At the DFT (r2SCAN) level, AlCMnMo (P-3m1, trigonal) shows a nearest-neighbour bond length d(Mn–C) of 2.00 Å, a nearest-neighbour bond length d(Mo–C) of 2.11 Å and a nearest-neighbour bond length d(Mn–Al) of 2.70 Å.
At the DFT (r2SCAN) level, La$_2$NiPt$_3$Zn$_4$ (P-4m2, tetragonal) shows a V/N of 18.7 Å³ per atom.
According to r2SCAN+U+rVV10 shifted to the HSE06 gap, Br$_4$In$_2$Mn (Fddd, orthorhombic) has a refractive index along the a axis at 589 nm of 2.08, an index of refraction along b at a wavelength of 589 nm of 2.14 and a n$_c$(589 nm) of 2.19.
According to r2SCAN+rVV10, AuCl$_2$Se$_6$ (P-1, triclinic) has a calculated E$_g$ of 0.37 eV.
At the r2SCAN+rVV10 level, AgBiSe$_2$ (P-3m1, trigonal) shows a per-atom electron population of the occupied Ag(4d) states of 9.9, a mean energy of the filled silver 4d states measured from the valence band edge of -3.67 eV, a per-atom electron population of the occupied Bi(6s) states of 2.0, a mean energy of the filled bismuth 6s states measured from the valence band edge of -10.57 eV, a per-atom electron population of the occupied Bi(6p) states of 2.4 and a per-atom electron population of the occupied Se(4p) states of 4.6.
According to DFT (r2SCAN), Al$_{10}$CaCr$_2$ (P4/nmm, tetragonal) has a single-crystal elastic constant C11 of 158 GPa, a single-crystal elastic constant C12 of 52.0 GPa, a single-crystal elastic constant C13 of 40.9 GPa, a single-crystal elastic constant C33 of 168 GPa, a single-crystal elastic constant C44 of 61.3 GPa and a single-crystal elastic constant C66 of 69.3 GPa.
According to r2SCAN+rVV10, Cs$_3$I$_8$K$_3$Sr (R-3m, rhombohedral) has a formation enthalpy of -1.76 eV/atom.
At the hybrid DFT (HSE06) level, Co2TeO3 (C2/c) shows a largest absolute integrated magnetization in any Co atomic sphere of 2.47 μ_B.
According to hybrid DFT (HSE06), KS4SiTb (P21, monoclinic) (remark: 4f levels left out) has a calculated E$_g$ of 3.78 eV.
At the r2SCAN+rVV10 level, S$_6$SbTl$_3$Y$_2$ (C2/m, monoclinic) shows a single-crystal elastic constant C44 of 30.5 GPa, a single-crystal elastic constant C55 of 30.4 GPa, a single-crystal elastic constant C66 of 33.5 GPa, a single-crystal elastic constant C15 of -13.4 GPa, a single-crystal elastic constant C25 of 13.5 GPa and a single-crystal elastic constant C35 of 0.0 GPa.
At the DFT (r2SCAN) level, C$_3$Cr$_2$Gd$_2$ (C2/m, monoclinic) shows a V/N of 13.8 Å³ per atom.
At the DFT (r2SCAN) level, AgSe$_8$Ti$_4$ (R-3m, rhombohedral) shows a formation enthalpy of -1.16 eV/atom.